Pt(PF3)4–purge–SiH2I2–purge sequence for thermal ALD of PtSi on the Si-terminated PtSi(011) substrate (lattice constants b < a < c), doses: 10 Pa for 2 s then 100 Pa for 10 s, with 5 s purges
functional: a mean-field microkinetic model on r2SCAN+rVV10//rev-vdW-DF2 (worse than guessing on published processes)
remark: this model missed its lab check; growth from the precursor alone may be false; saturation is unsure, as dense layers rebuild the surface; no growth of PtSi; that may be false, as this functional puts deposition too far uphill
net Pt growth per cycle (100 °C): 0.00 atoms/nm²
net Si growth per cycle (100 °C): 0.00 atoms/nm²
net Pt growth per cycle (200 °C): 0.00 atoms/nm²
net Si growth per cycle (200 °C): 0.00 atoms/nm²